Calculated properties

ZnO in the flat-layer P6_3/mmc-type hexagonal structure (planarity imposed), cation sites 4.17% occupied by Y and 2.08% vacant for charge neutrality, stress-free, one quasi-random Zn45Y2O48 cell
functional: PBEsol
remark: the same calculation in HSE06 missed its lab check
computed band gap (counting any defect levels): 0.95 eV

hexagonal Si2 Ta1 (space group P6222, hexagonal), chlorine trapped by the silicon vacancy, Cl next to 5 Ta and 7 Si
functional: RPBE on rescaled r2SCAN geometries
remark: not checked against measurements
binding energy of interstitial Cl to the vacancy (positive if they attract, without zero-point energy): 5.34 eV
binding energy of interstitial Cl to the vacancy (positive if they attract, with zero-point energy from r2SCAN): 5.36 eV

transition state for gas-phase ligand exchange between MoF5 and BCl3 to give MoClF4 and BCl2F, doublet path
functional: ωB97X-D3(BJ)
Mo-F distance (breaking bond): 1.93 Å
Mo-F Mayer bond order (breaking bond): 0.68
B-Cl distance (breaking bond): 1.83 Å
B-Cl Mayer bond order (breaking bond): 0.97
Mo-Cl distance (forming bond): 2.64 Å
Mo-Cl Mayer bond order (forming bond): 0.46

amorphous gallium-zinc oxide (1:2 Ga:Zn), H atom (neighbours Ga at 1.62 Å (which has 3 O), Zn at 1.97 Å (3 O); nearest O at 2.73 and 2.78 Å) at an O vacancy holding two H (charge 0; as two H on metals; the missing O was bonded to 1 Ga and 3 Zn; nearest metals Ga at 1.8 Å, Zn at 2.1 Å, Zn at 2.2 Å, Zn at 3.1 Å and Zn at 3.2 Å)
functional: LAK on r2SCAN geometries
remark: such values missed their lab check, which had only other elements; a learned potential made the glass; includes a lasting rearrangement of the glass
quadrupole coupling C_Q of ²H: 0.071 MHz
field-gradient asymmetry η: 0.18

fluorine-on-oxygen substitutional defect in InGaZnO4 (amorphous, 270 K/ps cooling), mean over sites
functional: HISS + transition-state theory with r2SCAN prefactors
remark: a learned potential made the glass; not checked against measurements; a lower hop is often missed; one hop doesn't show how mobile it is; leaves out hops that are too fast for the theory, which lowers the mean
log10 of the lowest-barrier hop's rate per second (charge +1, F moves to another place, at 100 °C): -6.9
log10 of the lowest-barrier hop's rate per second (charge +1, F moves to another place, at 250 °C): -1.1
log10 of the lowest-barrier hop's rate per second (charge +1, F moves to another place, at 400 °C): 2.1

bare Co(0001), surface Co atom (bonded to 9 Co, and to W of the adsorbate; 0.1 Å below the adsorbate-free surface's top heavy atom) beside the adsorbed product of the step WCl5 → WCl4* + Cl*, coverage 1.19 per nm²
functional: r2SCAN+rVV10
remark: the program warned about the relaxation's electronic state; the product may have lower forms
shortest bond length Co-Co: 2.37 Å
longest bond length Co-Co: 2.54 Å
bond length Co-W (to the adsorbate): 2.26 Å

monoclinic HfO2 (space group P21/c), N on O's site next to Ta on Hf's site, on the O site with 4 Hf neighbours at a mean 2.20 Å, net spin 1 μB at charge +1 and 0 μB at charge 0, in a metastable form at charge +1
functional: r2SCAN
remark: one charge is never the lowest (negative U); such values missed their lab check
effective phonon energy (charge +1, along the +1/0 configuration coordinate): 26 meV
relaxation energy (charge 0, from the geometry of charge +1): 1.17 eV
Huang Rhys factor (charge 0, from the geometry of charge +1): 33
effective phonon energy (charge 0, along the +1/0 configuration coordinate): 30 meV
emission width at 0 K (electron capture at charge +1): 0.52 eV

α-cristobalite SiO2(101) with 2.4 OSiMe3 and 2.4 OH per nm², surface Si atom (bonded to O and 2 C, and to C of the adsorbate; 1.4 Å below the adsorbate-free surface's top heavy atom) beside reacted CH2 (turned into C2H5 (with CH3 from the slab, on Si)), coverage 0.61 per nm²
functional: r2SCAN ΔSCF on r2SCAN+rVV10 geometries
remark: its lab check passed, but had no case like this; one of several forms of this termination; other products may be lower
core-level Si 2p3/2 binding energy (from the vacuum level of the adsorbate-free surface, calibrated to one measured line): 105.57 eV
core-level Si 2p3/2 binding-energy shift (relative to the substrate's own line): -2.27 eV
initial-state part of the Si 2p3/2 shift (relative to the substrate's own line): -1.90 eV
final-state (screening) part of the Si 2p3/2 shift (relative to the substrate's own line): -0.37 eV

post-reaction complex of the ligand exchange BCl2CH3 + Al(CH3)3 → BCl(CH3)2 + Al(CH3)2Cl in the gas phase, singlet
functional: r2SCAN-D4//ωB97X-D3(BJ)
remark: not checked against measurements
enthalpy at 298 K relative to the separated reactants: -154.1 kJ/mol

rutile SnO2, Ni atom occupying a Sn lattice site, charge -1, spin 3/2, about D2h symmetry, nucleus: O with 1 Ni at 2.01 Å and 2 Sn at 2.05 Å, 2.01 Å from the atom with the most spin, mean of 2 alike
functional: r2SCAN on HSE06 geometries
remark: the ground state is unsure; in a test radical the isotropic part was over 25% off the all-electron value
isotropic ¹⁷O hyperfine coupling a: -27.6 MHz
axial ¹⁷O hyperfine coupling b (A∥ = a + 2b): -3.46 MHz

V monomer on bare AlN(10-10)
functional: transition-state theory on PBEsol with r2SCAN+rVV10's prefactor
remark: the same calculation in r2SCAN+rVV10 missed its lab check on barriers; assumes that the spin changes freely along the path; the prefactor is assumed, and may be tenfold off
rate per path of hopping in the easiest direction (25 °C): 0.073 s⁻¹
rate per path of hopping in the easiest direction (100 °C): 56 s⁻¹
rate per path of hopping in the easiest direction (250 °C): 110000 s⁻¹
rate per path of hopping in the easiest direction (400 °C): 7.5e+06 s⁻¹

atomic H adsorbed on Ru(0001) precovered with 9.8 H per nm², 1.02 nm² cell
functional: optB88-vdW//rev-vdW-DF2
remark: the same calculation in rev-vdW-DF2 missed its lab check on clean surfaces
formation energy (against H2(g)): -0.46 eV
change in adsorption energy from the clean surface (positive if weaker): 0.09 eV